Crystal & Space group & Functional & R2SCAN gap with the coupling [eV] \\
\hline
Mg$_{2}$AsN$_{3}$ & No. 36 & r²SCAN+SOC & 3.26 \\
InSeCl & P21/c & r²SCAN+SOC & 2.38 \\
C$_{12}$H$_{9}$BrN$_{2}$ & No. 2 & r²SCAN+SOC & 1.33 \\
ordered Ge$_{0.5}$Si$_{0.5}$O$_{2}$ & No. 152 & r²SCAN+SOC & 5.27 \\
Ag$_{2}$CdGeCl$_{6}$ & No. 146 & r²SCAN+SOC & 2.87 \\
C$_{12}$H$_{8}$CaN$_{2}$O$_{6}$ & No. 14 & r²SCAN+SOC & 3.03 \\
Ca3SnF2 & Cmcm & r²SCAN+SOC & 1.21 \\
C$_{22}$H$_{28}$N$_{6}$O$_{8}$Zn & No. 2 & r²SCAN+SOC & 3.03 \\
C$_{8}$H$_{12}$N$_{2}$O$_{6}$ & No. 14 & r²SCAN+SOC & 3.05 \\
RaHAt & P4/nmm & r²SCAN+SOC & 2.75 \\
YPS & No. 62 & r²SCAN+SOC & 0.52 \\
Sr4NF5 & Immm & r²SCAN+SOC & 1.91 \\
MgPtO3 & Cmcm & r²SCAN+SOC & 1.98 \\
Sr$_{6}$PbO$_{8}$ & No. 225 & r²SCAN+SOC & 2.11 \\
ZnSnF4 & P-1 & r²SCAN+SOC & 3.50 \\
ordered Cs$_{0.5}$Li$_{0.5}$NH$_{2}$ & No. 180 & r²SCAN+SOC & 2.86 \\
C12H7CuN6O2 & P21 & r²SCAN+SOC & 1.41 \\
Rb$_{2}$TlGaBr$_{4}$ & No. 10 & r²SCAN+SOC & 3.23 \\
Li$_{2}$SbBS$_{4}$ & No. 31 & r²SCAN+SOC & 1.34 \\
NbSeCl & R3m & r²SCAN+SOC & 1.03 \\
CH5SeSBr3 & P1 & r²SCAN+SOC & 0.38 \\
C$_{20}$H$_{15}$N$_{3}$O & No. 2 & r²SCAN+SOC & 2.98 \\
Cs$_{4}$GaCl$_{5}$ & No. 79 & r²SCAN+SOC & 4.30 \\
ZrP$_{2}$S$_{8}$ & No. 118 & r²SCAN+SOC & 1.62 \\